niobium platinum silicide NbPt2Si3 in Pmc21, #26, neutral silicon vacancy (VSi) (next to 2 Nb, 4 Pt and 2 Si), 24-atom simulation cell by DFT-PBEsol -> D(E) averaged from about 0.4 eV below to about 0.4 eV above EF 0.423 states/eV per atom
Co9S8 in I4/mmm by DFT (LDA) -> D(E) averaged from about 0.4 eV below to about 0.4 eV above EF 0.445 states/eV per atom
Ir-Ga compound IrGa3 in P42/mnm, #136, manganese substitutional on iridium (MnIr), Mn doping level: 25% by DFT-PBEsol -> D(E) averaged from about 0.4 eV below to about 0.4 eV above EF 0.311 states/eV per atom
Pd-Zn-Al compound Pd6ZnAl in P4/mmm, #123 by DFT-PBE (remark: doubtful) -> D(E) averaged from about 0.4 eV below to about 0.4 eV above EF 0.764 states/eV per atom
In3P2As in P-3m1, #164, cadmium substitutional on indium (CdIn) (next to 3 As and 3 P), Cd doping level: 16.7% by DFT-PBEsol -> D(E) averaged from about 0.4 eV below to about 0.4 eV above EF 0.464 states/eV per atom
manganese vanadium oxide MnVO4 in Cmmm, #65, titanium substitutional on vanadium (Ti_V), Ti doping level: 12.5% by DFT-PBE -> D(E) averaged from about 0.4 eV below to about 0.4 eV above EF 0.354 states/eV per atom, spin polarization near the Fermi level 7.25 %, total spin moment per cell 28.48 Bohr magnetons, maximum local spin moment 2.687 Bohr magnetons
L12 Au3Cu, neutral copper vacancy (VCu), 32-atom simulation cell by PBE+D4 -> D(E) averaged from about 0.4 eV below to about 0.4 eV above EF 0.288 states/eV per atom
pyrite CuS2, neutral sulfur vacancy (VS), 24-atom simulation cell by DFT-PBEsol -> D(E) averaged from about 0.4 eV below to about 0.4 eV above EF 0.525 states/eV per atom
hafnium zirconium nitride HfZrN2 in P4/mmm, #123, at a (001) biaxial strain of +1% by DFT-PBE -> D(E) averaged from about 0.4 eV below to about 0.4 eV above EF 0.309 states/eV per atom
Au-Ga compound AuGa in Pnma, #62, silicon substitutional on gallium (SiGa), Si doping level: 25% by WC (remark: doubtful: the k-mesh, or the interpolation on it, may be too coarse) -> D(E) averaged from about 0.4 eV below to about 0.4 eV above EF 0.266 states/eV per atom
Hf5CN4 in Immm, neutral N vacancy (site 2 of 2), 30-atom cell by DFT-PBE -> D(E) averaged from about 0.4 eV below to about 0.4 eV above EF 0.277 states/eV per atom
Zr2CS MAX phase, chlorine substitutional on sulfur (ClS), Cl doping level: 25% by DFT-PBEsol -> D(E) averaged from about 0.4 eV below to about 0.4 eV above EF 0.303 states/eV per atom
rock-salt HfC by optB86b-vdW -> D(E) averaged from about 0.4 eV below to about 0.4 eV above EF 0.144 states/eV per atom
AlBAsSb in R3m, #160, neutral arsenic vacancy (VAs), 28-atom simulation cell by DFT-PBE -> D(E) averaged from about 0.4 eV below to about 0.4 eV above EF 0.179 states/eV per atom
ZrNb2CN2 in C2/m, #12 by DFT (LDA) -> D(E) averaged from about 0.4 eV below to about 0.4 eV above EF 0.379 states/eV per atom
cesium manganese phosphide CsMn2P2 in I4/mmm, #139, copper substitutional on manganese (CuMn), Cu doping level: 10% by DFT-PBEsol -> D(E) averaged from about 0.4 eV below to about 0.4 eV above EF 0.698 states/eV per atom, spin polarization near the Fermi level -53.73 %, total spin moment per cell 14.46 Bohr magnetons, maximum local spin moment 2.256 Bohr magnetons
Sn4Si3Ge5 in Cm, #8 by DFT (LDA) -> D(E) averaged from about 0.4 eV below to about 0.4 eV above EF 0.082 states/eV per atom
WSiC2 in P3m1, #156, phosphorus substitutional on carbon (PC) (next to 3 Si and 1 W), P doping level: 25% by r2SCAN+rVV10 -> D(E) averaged from about 0.4 eV below to about 0.4 eV above EF 0.417 states/eV per atom
vanadium tungsten nitride VWN2 in Imm2, #44 by r2SCAN+SOC -> D(E) averaged from about 0.4 eV below to about 0.4 eV above EF 0.485 states/eV per atom
actinium nitride AcN in P63mc, #186, barium substitutional on actinium (BaAc), 1 of 18 replaced by DFT (r2SCAN) -> D(E) averaged from about 0.4 eV below to about 0.4 eV above EF 0.226 states/eV per atom
Ca-Ga compound CaGa in Cmcm, #63 by DFT-PBE -> D(E) averaged from about 0.4 eV below to about 0.4 eV above EF 0.504 states/eV per atom
HfZrTaSe6, neutral Se vacancy (next to 2 Ta and 1 Zr) in a sheet, 27-atom cell by DFT-PBE -> D(E) averaged from about 0.4 eV below to about 0.4 eV above EF 0.337 states/eV per atom
NbWS3Te in Pmm2, #25 by SCAN -> D(E) averaged from about 0.4 eV below to about 0.4 eV above EF 0.424 states/eV per atom
Ta5NbN3 in Cm, neutral Nb-on-Ta antisite (site 3 of 3), 27-atom cell by LAK -> D(E) averaged from about 0.4 eV below to about 0.4 eV above EF 0.335 states/eV per atom
Ni8Ag2Cu2Sn3Sb in I4/mmm by DFT (LDA) -> D(E) averaged from about 0.4 eV below to about 0.4 eV above EF 0.536 states/eV per atom, mixing enthalpy with respect to P4/mmm Ni4AgCuSn2 and P4/mmm Ni4AgCuSb2 -8.437 meV per atom
HfTi2Ta2NbN6 in Pmm2, #25 by DFT-PBE -> D(E) averaged from about 0.4 eV below to about 0.4 eV above EF 0.418 states/eV per atom
titanium arsenide TiAs in P63/mmc, #194, (11-20)-oriented surface, 5.4 Å thick layer by DFT-PBEsol -> D(E) averaged from about 0.4 eV below to about 0.4 eV above EF 0.731 states/eV per atom
Pt-Cu-Al compound PtCuAl4 in R-3m, #166, cadmium substitutional on aluminum (CdAl) (4-fold site), 1 of 16 replaced by DFT-PBEsol -> D(E) averaged from about 0.4 eV below to about 0.4 eV above EF 0.350 states/eV per atom
P in Cmce, As substituting for P, 1 in 24 by r2SCAN+rVV10 -> D(E) averaged from about 0.4 eV below to about 0.4 eV above EF 0.053 states/eV per atom
Cu2TlTe2 in I4/mmm, neutral Tl vacancy, 25-atom cell by DFT-PBEsol -> D(E) averaged from about 0.4 eV below to about 0.4 eV above EF 0.382 states/eV per atom
titanium tin sulfide Ti3SnS8 in P-3m1, #164 by PBE+D3(BJ) -> D(E) averaged from about 0.4 eV below to about 0.4 eV above EF 0.198 states/eV per atom
NbMoS3Se in P3m1, #156, bromine substitutional on sulfur (BrS) (site 2 of 3), 1 of 12 replaced by DFT (LDA) -> D(E) averaged from about 0.4 eV below to about 0.4 eV above EF 0.345 states/eV per atom